DFT results

According to r2SCAN+U, BaMnO₈P₂ [#12] has an antiferromagnetic ordering temperature of 2.8 K, a TMF of 19 K and a paramagnetic Curie temperature θp of -22 K.

According to r2SCAN, AlCa₃GaSi₂ [#44] has a per-atom electron population of the occupied Si(3p) states of 3.7 and an occupied Si 3p band centre relative to EF of -2.27 eV.

According to r2SCAN shifted to the HSE06 gap, HgLi₂O₁₂P₄ [#14] has a refractive index n (λ → ∞) of 1.64, an electronic dielectric constant of 2.69, a 589 nm refractive index of 1.66, a long-wavelength birefringence of 0.041, a Δn(589 nm) of 0.043 and a reciprocal dispersive power of 63.

At the r2SCAN level, FrInO₂ [#122] shows an electron effective mass mn* (density of states) of 0.29 m₀, an electron effective density of states (Nc) at 300 K of 3.9e+18 cm^-3, an energy difference between the first and second conduction bands of 3.37 eV, a mh of 4.3 m₀, a hole DOS mass mdh of 6.6 m₀ and an effective density of states at the valence band edge at 300 K of 4.3e+20 cm^-3.